When an In atom (neighbours O at 2.01, 2.15, 2.35, 2.36 and 2.50 Å; H at 1.76 Å; nearest metal Zn at 3.07 Å; 1.76 Å from the defect) at an O vacancy holding one H (charge -1; as H on metal; the missing O was bonded to 3 In and 1 Zn; nearest metals In at 1.9 Å, In at 2.1 Å, In at 2.6 Å, Zn at 2.7 Å and In at 2.9 Å) in amorphous In-Zn-O with In:Zn = 2:1 is calculated with r2SCAN (remark: not checked against measurements; a learned potential made the glass; it may ionize in a larger cell; metals trap two of the electrons, and in HSE06 such forms are almost never as stable as charge +1; without the cell's charged background, about 0.2 eV higher per unit of positive charge; with the core hole its sign may differ), the ΔE<sub>B</sub>(In 1s, initial state) with respect to the pristine-film In average is -0.04 eV and the initial-state In 1s core-level binding energy shift relative to the same atom in the defect-free structure is -0.41 eV. When an In atom (bonded to 6 O; 3.91 Å from the defect) at an O vacancy holding one H (charge +1; as H on metal; the missing O was bonded to 5 Zn; nearest metals Zn at 1.9 Å, Zn at 2.0 Å, Zn at 2.1 Å, Zn at 2.4 Å and Zn at 2.5 Å) in amorphous In-Zn oxide (In:Zn = 1:2) is calculated with r2SCAN (remark: not checked against measurements; a learned potential made the glass; without the cell's charged background, about 0.2 eV higher per unit of positive charge; with the core hole its sign may differ), the ΔE<sub>B</sub>(In 1s, initial state) with respect to the pristine-film In average is -0.24 eV and the initial-state In 1s core-level binding energy shift relative to the same atom in the defect-free structure is -0.05 eV. When an In atom (bonded to 6 O and 1 H; to 6 O without the defect; 2.24 Å from the defect) at interstitial H (charge -1; as H on metal; nearest metals In at 1.8 Å, In at 2.2 Å, In at 2.8 Å, In at 3.0 Å and In at 3.3 Å) in amorphous In-Zn-O with In:Zn = 5:1 is calculated with r2SCAN (remark: not checked against measurements; a learned potential made the glass; the structure isn't a minimum in HSE06; usually not the lowest form at this charge; without the cell's charged background, about 0.2 eV higher per unit of positive charge; with the core hole its sign may differ), the ΔE<sub>B</sub>(In 1s, initial state) with respect to the pristine-film In average is 0.05 eV and the initial-state In 1s core-level binding energy shift relative to the same atom in the defect-free structure is 0.19 eV. We ran r2SCAN on an In atom (bonded to 5 O; 3.40 Å from the defect) at an O vacancy holding two H (charge +2; as one H on metal and a hydroxyl; the missing O was bonded to 3 In and 1 Ga; nearest metals In at 2.1 Å, Ga at 2.2 Å, In at 2.2 Å, In at 2.5 Å and In at 3.4 Å) in amorphous In-Ga oxide (In:Ga = 3:1) (remark: not checked against measurements; a learned potential made the glass; without the cell's charged background, about 0.2 eV higher per unit of positive charge; with the core hole its sign may differ) and found that its ΔE<sub>B</sub>(In 1s, initial state) with respect to the pristine-film In average is 0.09 eV and its initial-state In 1s core-level binding energy shift relative to the same atom in the defect-free structure is 0.11 eV. We ran r2SCAN on an In atom (with a share of the trapped electrons; neighbours O at 2.14, 2.17, 2.19 and 2.32 Å; nearest metal Ga at 2.75 Å; 1.62 Å from the defect) at an O vacancy (charge 0; the missing O was bonded to 2 In and 1 Ga; nearest metals Ga at 1.5 Å, In at 1.6 Å, In at 2.3 Å, In at 3.2 Å and In at 3.5 Å) in a-InGaZnO (In:Ga:Zn = 10:1:1) (remark: not checked against measurements; a learned potential made the glass; with the core hole its sign may differ) and found that its ΔE<sub>B</sub>(In 1s, initial state) with respect to the pristine-film In average is 0.58 eV and its initial-state In 1s core-level binding energy shift relative to the same atom in the defect-free structure is 0.71 eV. When an In atom (with a share of the trapped electrons; neighbours O at 2.17, 2.21, 2.24, 2.32 and 2.33 Å; nearest metal Ga at 2.66 Å; 1.94 Å from the defect) at an O vacancy holding one H (charge -1; as H on metal; the missing O was bonded to 1 In and 2 Ga; nearest metals Ga at 1.7 Å, In at 1.9 Å, Ga at 2.1 Å, Ga at 3.1 Å and Ga at 3.6 Å) in amorphous In-Ga-O with In:Ga = 1:5 is calculated with r2SCAN (remark: not checked against measurements; a learned potential made the glass; metals trap two of the electrons, and in HSE06 such forms are almost never as stable as charge +1; without the cell's charged background, about 0.2 eV higher per unit of positive charge; with the core hole its sign may differ), the ΔE<sub>B</sub>(In 1s, initial state) with respect to the pristine-film In average is 0.05 eV and the initial-state In 1s core-level binding energy shift relative to the same atom in the defect-free structure is -0.10 eV. We ran r2SCAN on an In atom (neighbours O at 2.08, 2.11, 2.17, 2.28, 2.31 and 2.44 Å; nearest metal Zn at 3.14 Å) in amorphous In-Ga-Zn oxide (In:Ga:Zn = 1:4:1) (defect-free, quenched sample 7) (remark: not checked against measurements; a learned potential made the glass) and found that its ΔE<sub>B</sub>(In 1s, initial state) with respect to the pristine-film In average is 0.07 eV. When an In atom (bonded to 5 O and 1 H; to 5 O without the defect; 2.07 Å from the defect) at interstitial H (charge -1; as H on metal; nearest metals Ga at 1.6 Å, In at 2.1 Å, Ga at 2.8 Å, Ga at 2.8 Å and Ga at 2.8 Å) in amorphous In-Ga-O with In:Ga = 1:2 is calculated with r2SCAN (remark: not checked against measurements; a learned potential made the glass; usually not the lowest form at this charge; without the cell's charged background, about 0.2 eV higher per unit of positive charge; with the core hole its sign may differ), the ΔE<sub>B</sub>(In 1s, initial state) with respect to the pristine-film In average is -0.23 eV and the initial-state In 1s core-level binding energy shift relative to the same atom in the defect-free structure is -0.05 eV. When an In atom (bonded to 4 O; to 5 O without the defect; 2.51 Å from the defect) at an O vacancy (charge +2; the missing O was bonded to 4 In; nearest metals In at 2.3 Å, In at 2.5 Å, In at 2.5 Å, In at 2.7 Å and In at 3.7 Å) in amorphous form of In<sub>2</sub>O<sub>3</sub> is calculated with r2SCAN (remark: not checked against measurements; a learned potential made the glass; without the cell's charged background, about 0.2 eV higher per unit of positive charge; with the core hole its sign may differ), the ΔE<sub>B</sub>(In 1s, initial state) with respect to the pristine-film In average is 0.03 eV and the initial-state In 1s core-level binding energy shift relative to the same atom in the defect-free structure is 0.32 eV. We ran r2SCAN on an In atom (bonded to 5 O; to 6 O without the defect; 2.57 Å from the defect) at an O vacancy holding two H (charge 0; as two H on metals; the missing O was bonded to 3 In and 1 Zn; nearest metals In at 2.0 Å, In at 2.1 Å, Zn at 2.5 Å, In at 2.6 Å and Zn at 3.2 Å) in a-InGaZnO (In:Ga:Zn = 2:1:3) (remark: not checked against measurements; a learned potential made the glass; with the core hole its sign may differ) and found that its ΔE<sub>B</sub>(In 1s, initial state) with respect to the pristine-film In average is 0.42 eV and its initial-state In 1s core-level binding energy shift relative to the same atom in the defect-free structure is 0.32 eV. We ran r2SCAN on an In atom (neighbours O at 2.06, 2.09, 2.16, 2.17 and 2.31 Å; nearest metal Zn at 3.04 Å) in amorphous In-Zn-O with In:Zn = 1:1 (non-defective cell, melt-quench realization 5) (remark: not checked against measurements; a learned potential made the glass) and found that its ΔE<sub>B</sub>(In 1s, initial state) with respect to the pristine-film In average is -0.15 eV.